DFT results

compound & symmetry & method & enthalpy of mixing ΔH_mix from the C2/m end members Bi6S2Se2Te5 and In6S2Se2Te5 [meV atom⁻¹] \\
\hline
In3Bi3S2Se2Te5 & Cm & rVV10 & 10.98 \\